Simulation summary

diffusion of the interstitial C along the Σ3 (111)[1-10] symmetric tilt grain boundary in CsCl-type NiAl by RPBE (remark: not checked against measurements) → defect segregation energy, E_seg, from the NiAl bulk to the boundary (negative for attraction) -1.14 eV